Simulation summary

bare cubic TaN(100), distorted, surface Ta atom (bonded to 5 N, and to F of the adsorbate; 0.5 Å below the adsorbate-free surface's top heavy atom; one of 3 alike) beside reacted ClF3 (split into Cl (on Ta) and 3 × F (on Ta)), coverage 0.65 per nm² / r2SCAN ΔSCF on r2SCAN+rVV10 geometries (remark: its lab check passed, but had no case like this; the thin slab distorts; the surface is metastable, as it has a lower form; the slab is probably too thin, so it may be 0.4 eV off; its calibration, in a metal, may not carry over; other products may be lower) / binding energy Eb of the tantalum 4f7/2 level with respect to the Fermi energy after calibration to one experimental line: 24.38 eV